| Compound | Symmetry | Case | Functional | DOS near EF (about ±0.2 eV) [states/eV per atom] |
|---|---|---|---|---|
| RuZrSi | P-62m | P = 3 GPa | DFT-PBE | 0.434 |
| LaPd2Ge2 | I4/mmm | - | DFT-PBE | 0.567 |
| GeSSe | P-3m1 | - | DFT (LDA) | 0.225 |
| GaInSe2 | P4/mmm | - | vdW-DF-cx | 0.401 |